ωB97X-D3(BJ) predicts that the gas-phase protolysis Cu(P(CH3)3)(acac) + HI → Cu(P(CH3)3)I + Hacac (Hacac: acetylacetone (enol), acac: acetylacetonate) has a H–O internuclear separation for the new bond in the second-listed product of 1.01 Å and a Mayer bond order of the second product's new hydrogen–oxygen bond of 0.86.
ωB97X-D3(BJ) predicts that the reactant complex of the gas-phase silylation Cu(dmap)2 + SiH2Cl2 → Cu(SiHCl2)(dmap) + Hdmap (doublet; Hdmap: 1-dimethylamino-2-propanol, dmap: 1-dimethylamino-2-propoxide) has a hydrogen–oxygen distance for the bond that the reaction forms of 2.34 Å and a Mayer bond order of the H–O bond formed in the reaction of 0.00.